{"compound": "baddeleyite-type hafnium dioxide", "system": "Ir replacing Hf (IrHf), spin-polarized, total moment 1 μB at charge state 0 and 0 μB at charge state -1", "method": "HISS", "remark": "the host also self-traps holes; from an extrapolated curve; such barriers missed their lab check, and real ones can be far lower", "E_b,p (classical, CC diagram, q = -1 before capture) [eV]": 1.40}
{"compound": "β-trisilicon tetranitride", "system": "interstitial Ir atom (Ir_i), spin-polarized, total moment 1 μB at charge state 0 and 0 μB at charge state -1", "method": "DD-r2SCAN", "remark": "from an extrapolated curve; such barriers missed their lab check, and real ones can be far lower", "E_b,p (classical, CC diagram, q = -1 before capture) [eV]": 1.49}
{"compound": "wurtzite AlN", "space_group": "P63mc", "system": "Ge on N's site, net spin 2 μB at charge +3 and 3 μB at charge +2", "method": "DD-r2SCAN", "remark": "one charge is never the lowest (negative U); one vibration describes it poorly; from an extrapolated curve; such barriers missed their lab check, and real ones can be far lower", "E_b,p (classical, CC diagram, q = +2 before capture) [eV]": 0.06}
{"compound": "diamond cubic Si", "space_group": "Fd-3m", "system": "Ga on Si's site next to a vacancy of Si, net spin 0 μB at charge +1 and 1 μB at charge 0", "method": "HISS", "remark": "the carrier changes its orbital on the way; from an extrapolated curve; such barriers missed their lab check, and real ones can be far lower", "classical barrier for electron capture at charge state +1 (configuration-coordinate diagram) [eV]": 1.63}
{"compound": "wurtzite gallium(III) nitride", "space_group": "P63mc", "system": "Na replacing Ga (NaGa), spin-polarized, total moment 1 μB at charge state -1 and 0 μB at charge state -2", "method": "r²SCAN", "remark": "such barriers missed their lab check, and real ones can be far lower", "classical barrier for electron capture at charge state -1 (configuration-coordinate diagram) [eV]": 0.50, "nonradiative electron capture barrier in the Marcus approximation, charge state -1 before capture [eV]": 1.16, "Marcus activation energy for hole capture by the defect in charge state -2 [eV]": 0.21}
{"compound": "monoclinic zirconium oxide", "space_group": "P21/c", "system": "Ru replacing Zr (RuZr), spin-polarized, total moment 3 μB at charge state +1 and 2 μB at charge state 0", "method": "HSE", "remark": "the host also self-traps holes; such barriers missed their lab check, and real ones can be far lower", "E_b,p (classical, CC diagram, q = 0 before capture) [eV]": 0.43, "Marcus activation energy for hole capture by the defect in charge state 0 [eV]": 0.35}
{"compound": "InGaZnO4 (indium gallium zinc oxide)", "space_group": "P2/m", "system": "vacancy–Al defect pair (VO–AlZn), no cation disorder, O site with first shell of 3 In + 1 Zn at mean distance 2.12 Å, net spin moment 0 μB in charge state +3 and 1 μB in charge state +2", "method": "DD-r2SCAN", "remark": "one charge is never the lowest (negative U); the pair isn't bound at some charges; from an extrapolated curve; such barriers missed their lab check, and real ones can be far lower", "classical barrier for electron capture at charge state +3 (configuration-coordinate diagram) [eV]": 0.01, "nonradiative electron capture barrier in the Marcus approximation, charge state +3 before capture [eV]": 0.00, "Marcus activation energy for hole capture by the defect in charge state +2 [eV]": 1.21}
{"compound": "wurtzite ZnO", "space_group": "P63mc", "system": "vacancy of O next to interstitial H, net spin 0 μB at charge +3 and 1 μB at charge +2, in a metastable form at charge +2", "method": "r²SCAN", "remark": "one charge is never the lowest (negative U); the pair isn't bound at some charges; from an extrapolated curve; such barriers missed their lab check, and real ones can be far lower", "classical barrier for electron capture at charge state +3 (configuration-coordinate diagram) [eV]": 0.04, "nonradiative electron capture barrier in the Marcus approximation, charge state +3 before capture [eV]": 0.07, "Marcus activation energy for hole capture by the defect in charge state +2 [eV]": 0.00}
{"compound": "α-Al2O3", "space_group": "R-3c", "system": "vacancy of Al, net spin 3 μB at charge 0 and 2 μB at charge -1", "method": "HISS", "remark": "the spin is unsure; the carrier changes its orbital on the way; from an extrapolated curve; such barriers missed their lab check, and real ones can be far lower", "E_b,p (classical, CC diagram, q = -1 before capture) [eV]": 0.05}
{"compound": "monoclinic gallia", "system": "Ga-site vacancy (VGa), Ga sublattice position coordinated by 4 O atoms, mean separation 1.84 Å, total spin magnetization 2 μB (charge state +1), 1 μB (charge state 0)", "method": "HISS", "remark": "the same atoms are lower as another defect; one charge is never the lowest (negative U); the host also self-traps holes; such barriers missed their lab check, and real ones can be far lower", "E_b,p (classical, CC diagram, q = 0 before capture) [eV]": 0.16, "Marcus activation energy for hole capture by the defect in charge state 0 [eV]": 0.13}
{"compound": "zinc-blende SiGe", "space_group": "F-43m", "system": "Hg on Si's site, an ordered alloy, net spin 3 μB at charge +1 and 2 μB at charge 0", "method": "HSE", "remark": "the spin is unsure; such barriers missed their lab check, and real ones can be far lower", "E_b,p (classical, CC diagram, q = 0 before capture) [eV]": 0.00, "Marcus activation energy for hole capture by the defect in charge state 0 [eV]": 0.00}
{"compound": "4H-carborundum", "system": "interstitial Co atom (Co_i), total magnetization (μB): 2 for q = +1, 1 for q = 0, metastable minimum for q = +1", "method": "HSE", "remark": "one charge is never the lowest (negative U); from an extrapolated curve; such barriers missed their lab check, and real ones can be far lower", "classical barrier for electron capture at charge state +1 (configuration-coordinate diagram) [eV]": 0.93, "E_b,p (classical, CC diagram, q = 0 before capture) [eV]": 1.05}